formula & symmetry & method & DOS at the Fermi level [per eV per atom] \\
\hline
cubic Pd1 Y4 Zn1 & F-43m, no. 216 & DFT-r2SCAN & 0.83 \\